Calculated properties

According to r2SCAN+rVV10, tetragonal (P42/nmc) ZrO2:Sr with Sr at a cation-site fraction of 6.25% and compensating V_O at an O-site fraction of 3.12% (+2% biaxial strain relative to the polar phase's (111) plane, lowest-energy orientation for this phase, one Zr30Sr2O62 SQS cell) (remark: the tetragonal cell is distorted, and is tetragonal only on average) has a mean Born effective charge on Sr atoms of 2.56 e, a mean Born effective charge on Zr atoms of 5.34 e and a mean Born effective charge on O atoms of -2.66 e. According to ωB97M-V//ωB97X-D3(BJ), the gas-phase dissociation TiCl2(NH2)⁺ → TiCl2 + NH2⁺ (remark: not checked against measurements) has a fragmentation energy at 0 K of 6.64 eV. At the r2SCAN meta-GGA level, the asymmetric 52.2° grain boundary (3 -4 0)/(2 -11 10) (Σ75) in L12 Al3Sc (remark: not checked against measurements) shows a GB energy of 1.17 J/m2. According to detailed balance with unit sticking on optB88-vdW//rev-vdW-DF2, SiHBr3 adsorbed on Si-terminated tetragonal WSi2(112) (remark: the same calculation in rev-vdW-DF2 missed its lab check on binding energies) has a log10(k_d/s⁻¹) for desorption at 200 °C of 10.8, a log10(k_d/s⁻¹) for desorption at 300 °C of 11.8 and a log10(k_d/s⁻¹) for desorption at 400 °C of 12.4. According to PBEsol + dilute-defect thermodynamics with r2SCAN vibrations, an aluminum self-interstitial in Al4Ca (I4/mmm) (lowest-energy non-dumbbell interstitial found, in an open site) (remark: not checked against measurements) has a log10 c_eq (per lattice site) at 400 °C, stoichiometric composition of -11.3, a lg c_d at thermal equilibrium, 400 °C, +0.2 at.% Al off stoichiometry, c_d per lattice site of -10.8 and a lg c_d at thermal equilibrium, 400 °C, +0.2 at.% Ca off stoichiometry, c_d per lattice site of -13.4. According to r2SCAN+rVV10, a loss peak (mostly the Si-H stretch of SiH bonded to three C) in the infrared difference spectrum (after less before, reacting groups only, field normal to the surface, 20 cm-1 line width) of the step Si-H* + SiMe3(NMe2) → Si-SiMe3* + HNMe2 on H-terminated 4H-SiC(0001) (one H per surface Si atom) (in-plane cell area of 1.0 nm²) (remark: the product may have lower forms) has a harmonic wavenumber of 2187 cm^-1. According to r2SCAN+rVV10, the reaction Si-C + H2O → Si-OH + H-C of one molecule with one Si-C bond in organosilicate glass (SiCOH) with 25% of the bridging O atoms replaced by CH2 (Si32C16O48H32 supercell) (for one 1.86 Å Si–C bond selected for low transition-state energy, attacked Si coordinated by 3 O and 1 C, leaving C by 2 H and 2 Si, at 110°, 110° and 112° to the breaking bond) (remark: not checked against measurements; the glass is a bond-switching model) has a ΔE(free molecule + empty glass → pre-reaction complex) of -0.52 eV. According to r2SCAN on r2SCAN+rVV10 geometries, the reaction Si-O + HCl → Si-Cl + H-O of one molecule with one Si-O bond in fluorosilicate glass (SiOF) with 7 atomic percent fluorine (model composition Si36F8O68) (at a typical Si–O–Si linkage of 136°, breaking bond 1.6 Å, target Si bonded to 3 O and 1 F, leaving O to 2 Si) (remark: barely checked against measurements; the glass is a bond-switching model; probably about 0.2 eV too low, to judge by coupled cluster on molecules; the highest of 2 saddles) has an energy of the transition state with respect to the separated reactants (free molecule and glass) of 1.90 eV and an energy barrier relative to the most stable pre-reaction complex at the bond of 0.80 eV. According to B3LYP-D4/C-PCM with 12 explicit outer waters, [Fe(C2H6O7P2)(H2O)4](aq) (octahedral, quintet, ligand bound by 2 phosphoryl O, protonated at alcohol O and phosphoryl O ×2; ligand, in any protonation state: 1-hydroxyethane-1,1-diphosphonate) has a ⟨r(Fe–O_phosphoryl)⟩ of 2.132 Å, a Fe–water bond distance (avg.) of 2.196 Å, a number of H-bonds donated by the solute to the outer waters of 5 and a count of accepted hydrogen bonds from outer-sphere water of 6. At the rev-vdW-DF2 level, vtms adsorbed on Cu(111) (vtms: vinyltrimethylsilane, SiC5H12) shows a shortest C–Cu bond length between adsorbate and surface of 2.21 Å, a C–C bond length in the adsorbate of 1.39 Å and a largest C-Si bond length inside the adsorbate of 1.89 Å. At the HISS level, amorphous indium zinc oxide (1:2 In:Zn) with one O replaced by Cl (averaged over sites, E_F = CBM, ½Cl2 and ½O2 references) (remark: a learned potential made the glass; not checked against measurements) shows an energy of formation for charge state +1 of 1.57 eV. According to DD-PBE0 on HSE06 geometries, interstitial oxygen neighboring substitutional indium in c-Si (charge 0, spin 1/2, about Cs symmetry, nucleus: Si with 1 O at 1.64 Å and 3 Si at 2.33 to 2.35 Å, 3.18 Å from the atom with the most spin) has an integrated spin magnetization in the atom's Voronoi volume of 0.011 electrons. At the a collision-limit estimate on r2SCAN-D4//PBE0-D3(BJ) with Lindemann falloff level, the gas-phase reaction Al(CH3)BrCl → Al(CH3)Br + Cl (remark: not checked against measurements) shows a log10 of an upper bound on the rate constant in s⁻¹ at 300 °C, in 100 Pa of N2 of -27.6. According to RPBE, vacancy-mediated silver diffusion on the iridium sublattice in face-centered cubic Ir (path: the lowest for long-range travel) (remark: the same calculation in PBEsol missed its lab check) has a minimum eigenvalue of ΔP_ij = P_ij(saddle) − ⟨P_ij(ground state)⟩, averaged over orientations, P being the elastic dipole tensor (positive for expansion) of -2.6 eV, a middle principal value of the elastic dipole difference between the transition state and the orientational average of the ground state, positive for expansion of 6.0 eV and a highest principal value of the activation elastic dipole tensor (saddle point minus orientation-averaged ground state, positive for expansion) of 18.8 eV. According to RPBE//rev-vdW-DF2, the reaction Ru(dmbd)(CO)3(g) + 6 Al(C2H5)3(g) → RuAl6(s) + dmbd(g) + 9 C2H4(g) + 9 C2H6(g) + 3 CO(g) (dmbd: 2,3-dimethylbutadiene) (remark: this method missed its lab check, putting depositions too far uphill) has a ZPE-uncorrected reaction energy (electronic energies only) of -0.25 eV, a Gibbs reaction energy at 200 °C, all gases at 1 bar each of -9.87 eV, a Gibbs reaction energy at 300 °C, all gases at 1 bar each of -11.73 eV and a Gibbs reaction energy at 400 °C, all gases at 1 bar each of -13.55 eV. According to r2SCAN meta-GGA, a free-standing 1.19 nm thick (10-10) film of Os (P63/mmc) (10 atomic layers, both faces Os-terminated and cut 0.79 Å above the next layer) (remark: not checked against measurements; magnetic here, unlike the bulk, perhaps spuriously) has an energy per atom relative to the bulk crystal at 0 K of 0.538 eV atom⁻¹ and a surface excess energy based on nominal area at 0 K of 3.64 J/m2. According to LAK on r2SCAN geometries, an In atom (bonded to 6 O; 2.74 Å from the defect) at an O vacancy holding two H (charge +2; as one H on metal and a hydroxyl; the missing O was bonded to 3 In and 1 Zn; nearest metals Zn at 1.9 Å, In at 2.1 Å, In at 2.2 Å, In at 2.4 Å and In at 3.6 Å) in amorphous In-Ga-Zn oxide (In:Ga:Zn = 4:1:1) (remark: such values missed their lab check, which had only other elements; a learned potential made the glass) has a C_Q(¹¹⁵In) of 134 MHz. According to r2SCAN meta-GGA, an extra Mo atom in borosilicate glass with four B to 15 Si (charge +3, mean over cells' lowest sites) (remark: the glass is a bond-switching model) has an atoms-in-molecules (AIM) charge on Mo of 1.98 e and a net magnetic moment (spin) of 3 μB. At the PBEsol on r2SCAN+rVV10 geometries level, a free-standing Hf0.5Zr0.5O2 slab (parent phase: monoclinic P21/c, orientation: (-101), cation layers: 8) (Hf/Zr alternating plane by plane, after adsorption of 5 H2O per side per 35 Å² cell) (remark: not checked against measurements; some molecules are loosely bound and turn easily; sensitive to the arrangement of H) shows an absolute vacuum-level difference between the two surfaces of 0.00 eV. According to r2SCAN on r2SCAN+rVV10 geometries, the reaction Si-O + HCl → Si-Cl + H-O of one molecule with one Si-O bond in SiO2 glass (single typical site: bond length 1.62 Å, Si under attack with 4 O neighbors, departing O with 2 Si neighbors and a bond angle of 140°) (remark: barely checked against measurements; a learned potential made the glass; probably about 0.2 eV too low, to judge by coupled cluster on molecules; the attacked bond doesn't fully break) has an energy of the transition state with respect to the separated reactants (free molecule and glass) of 1.81 eV and an energy barrier relative to the most stable pre-reaction complex at the bond of 2.00 eV. At the r2SCAN+rVV10 level, SiMeCl3 adsorbed on hydroxylated α-Al2O3(0001), with 15.3 bridging OH per nm² (non-dissociative adsorption, θ = 0.73 nm⁻²) shows a Bader charge on the adsorbate (net, positive for electron loss) of 0.01 e and a vacuum-level change caused by the adsorbate of 0.21 eV. According to HSE06+rVV10 on r2SCAN+rVV10 geometries, one K adatom on free-standing monolayer 1H-MoS2 with three vacant S columns around one ring (adsorption configuration, supercell of 75 atoms excluding the adatom) has a HOMO energy relative to the vacuum level on the atom's side of -5.32 eV and an ε_LUMO relative to E_vac on the atom's side of -4.40 eV. At the LAK on r2SCAN geometries level, an O atom (bonded to 2 In and 1 Ga; 3.45 Å from the defect) at an O vacancy holding two H (charge +2; as one H on metal and a hydroxyl; the missing O was bonded to 2 In, 1 Ga and 1 Zn; nearest metals Zn at 2.0 Å, Ga at 2.1 Å, In at 2.5 Å, In at 2.9 Å and Ga at 3.2 Å) in amorphous mixed oxide of indium, gallium and zinc in the atomic proportions 1:2:1 (remark: such values missed their lab check; a learned potential made the glass) shows a nuclear quadrupole coupling constant C_Q of ¹⁷O of 4.53 MHz. At the r2SCAN meta-GGA level, hydrogen interstitial (H_i) in amorphous InGaZnO4 (q = -1, H–Ga = 1.67 Å, H–Zn = 1.72 Å, nearest O at 2.51 Å from H) (remark: a learned potential made the glass; this method's wavenumbers just missed their lab check) shows a maximum harmonic vibrational wavenumber of H of 1707 cm^-1 and a net atomic charge of H from Bader analysis of -0.46 e. At the r2SCAN+rVV10 level, P21/c HfO2 with 6.25% of the cations replaced by Al, charge-balanced by O vacancies at 1.56% site concentration (0% biaxial strain relative to the polar phase's (001) plane, lowest-energy orientation for this phase, one Hf30Al2O63 SQS cell) shows an ECN of Al of 5.2, an average bond length l_av of Al of 1.927 Å, an ECN of Hf of 6.6, an average bond length l_av of Hf of 2.118 Å, an ECN of O of 3.3 and an average bond length l_av of O of 2.106 Å. At the r2SCAN meta-GGA level, Al (Fm-3m) (tensile axis ∥ [100], all other σ_ij = 0) (remark: past the first instability in r2SCAN) shows a true axial stress σ_t under 35% tensile strain of 15.2 GPa and a true axial stress σ_t under 37.5% tensile strain of 14.9 GPa. According to rev-vdW-DF2, CF3* dissociation to CF2* + F* at the (110) surface of molybdenum (remark: not checked against measurements) has a Δ_rE for separately adsorbed species of -1.00 eV. According to r2SCAN on r2SCAN+rVV10 geometries, an O atom (bonded to C, and to Si of the surface) of intact adsorbed CF3COOH on bare Pnma-NiSi(010) (shortest cell edge along b) (adsorbed at a surface density of 0.89 × 10¹⁴ per cm²) (remark: the thin slab distorts; the surface is metastable, as it has a lower form; at best metastable, as a reacted form is lower) has a Bader charge on O in the ground state of -1.39 e, a net Bader charge of the core-ionized oxygen atom, core-hole charge included of -0.83 e and a core-hole-induced increase in the adsorbate's Bader electron count (overestimates CT) of 0.42. At the HSE06 ΔSCF on HSE06+D3(BJ) geometries level, a Hf atom (bonded to 8 O at 2.06 to 2.31 Å; 5.6 Å into the amorphous HfO2 from the interface) in a stack of amorphous HfO2 film on a monolayer of WSe2 (remark: atoms' shifts narrowly missed their lab check; one small model of the interface; the frozen core made Hf's shifts 21% too large in test molecules) shows a Hf 4f BE shift (reference: mean peak position inside the amorphous HfO2 film) of 0.44 eV. According to rev-vdW-DF2, C6H6 adsorbed on Si-terminated C49-TiSi2(021) (axes a < c < b) (remark: this method missed its lab check) has an E_ad (negative = bound) of -0.49 eV and a formation energy w.r.t. CH4(g) + H2(g) of 5.87 eV. At the DD-PBE0 level, interstitial H in amorphous In-Ga oxide (In:Ga = 2:1) (mean over sites) (remark: a learned potential made the glass; not checked against measurements) shows a +1/-1 charge-state transition level measured downward from the CBM (non-hydride configurations excluded at -1) of -0.81 eV. At the r2SCAN+rVV10 level, a bilayer of MoSSe (S-Mo-Se from the bottom) on MoSSe (Se-Mo-S from the bottom) with its upper layer shifted 1/6 of the cell's long diagonal from AbA AbA stacking (sites lettered from the bottom, anions in capitals, AbA BcB is at 1/3) (remark: not checked against measurements) shows an energy relative to AbA BcB stacking of 47.63 meV per unit cell, a vdW gap d_vdW (atomic plane to atomic plane) of 3.438 Å and an electrostatic potential difference (vacuum above minus vacuum below) of -10.6 mV.